1. Hf1 N3 Nb1 Ti1 [No. 107]: SevenNet-l3i5 (machine-learned potential) volume 11 Å³/atom